Calculated properties

With SevenNet-l3i5 (machine-learned potential), we obtain for tetragonal LiRb₅SOTe in P4mm, tetragonal an elastic constant C44 of 2.50 GPa, a Poisson's ratio (Hill average) of 0.368, a longitudinal speed of sound in a polycrystal of 2.754 km/s, a transverse speed of sound in a polycrystal of 1.257 km/s and an elastic Debye temperature of 123.0 K.